Calculated properties

formula  space group  theory  electronic DOS in a window of about ±0.2 eV centered on the Fermi energy [states/eV per atom]
Mg6ZnGa  I4/mmm  LAK  0.339